Computed values

Calculations on the etch step (*O)3Si(OH) + HF(g) → (*O)2SiF(OH) + *OH (HF breaking the Si-O back bond) on hydroxylated low-cristobalite SiO2(101) with 4.9 non-geminal silanols per nm² (periodic surface cell, 1.63 nm² in area) with r²SCAN+rVV10 yield a d(Si–F) of the new bond in the product of 1.59 Å and a d(O–H) of the new bond in the product of 0.96 Å.